{"formula": "GeAsSe", "sg": "C2/m, #12", "case": "nanosheet, N = 2 layers", "xc": "DFT-LDA", "ionization potential (IP) [eV]": 4.62}